Simulation summary

When the etch step (*O)3SiF + HCl(g) → (*O)2SiClF + *OH (HCl breaking the Si-O back bond) on silanol-terminated alpha-cristobalite SiO2 (101) surface, 4.9 OH nm⁻², all single silanols (A = 1.63 nm² per surface cell) is calculated with rev-vdW-DF2//r2SCAN+rVV10 (remark: r2SCAN+rVV10 missed its lab check on barriers), the activation barrier (from the adsorbed state) is 1.55 eV, the transition-state energy (relative to the separated reactants) is 1.09 eV and the reverse barrier is 0.22 eV.

When the etch step (*Si)2(*SiCl)SiCl + Br2(g) → (*Si)2SiBrCl + *SiBrCl (Br2 breaking the Si-Si dimer bond) on Si(100)-(2×1), with one Cl on each dimer atom (1.18 nm² cell) is calculated with r2SCAN+rVV10 (remark: this method missed its lab check on barriers; a lower path may exist), the activation barrier (from the adsorbed state) is 0.68 eV, the transition-state energy (relative to the separated reactants) is 0.48 eV and the overall barrier (largest rise from any state to a later one) is 0.68 eV.